DFT results

Substitutional Sn on the Si site in ordered Ge<sub>1.5</sub>Si<sub>1.5</sub>N<sub>4</sub> (space group P31c) (sublattice concentration 1/6) was studied in PBE, where its energy of substitution equals 3.95 eV.

Substitutional Ge on the Sb site in Al<sub>3</sub>PAsSb (space group Cm) (sublattice concentration 1/6) was studied in r²SCAN+D3(BJ) (remark: doubtful: it includes the strain energy of another functional's geometry), where its energy of substitution equals 0.83 eV.

Substitutional Ge on the In site (site 1 of 5) in In<sub>5</sub>BN<sub>4</sub>P<sub>2</sub> (space group P3m1) (sublattice concentration 1/15) was studied in PET-OMat-S+D3(BJ) (machine-learned potential), where its energy of substitution equals 0.31 eV.

Substitutional Pb on the Al site (6-fold site) in aluminum oxide (Al<sub>2</sub>O<sub>3</sub>) (space group R3m) (sublattice concentration 1/14) was studied in PBEsol, where its energy of substitution equals 6.38 eV.

Within r2SCAN, substitutional Sn on the Al site (next to 12 Al) in Cu-Al compound CuAl<sub>3</sub> (space group P4/mmm) (sublattice concentration 1/24) is found to have an energy of substitution of 0.91 eV.

Substitutional Fe on the Ru site (next to 8 Al and 2 Co) in Ru-Co-Cu-Al compound Ru<sub>2</sub>CoCuAl<sub>8</sub> (space group P4/mmm) (sublattice concentration 1/8) was studied in PBEsol (remark: doubtful: it includes the strain energy of another functional's geometry), where its energy of substitution equals 0.36 eV.

Si substituting for P in ZnGeP2 (space group P-4m2) (1 in 16) was studied in PBEsol, where its energy of substitution equals 1.24 eV.

Substitutional Zr on the Ti site in Ti-Ta-Ru compound TiTaRu<sub>2</sub> (space group P4/mmm) (sublattice concentration 1/8) was studied in SevenNet-l3i5 (machine-learned potential), where its energy of substitution equals 0.77 eV.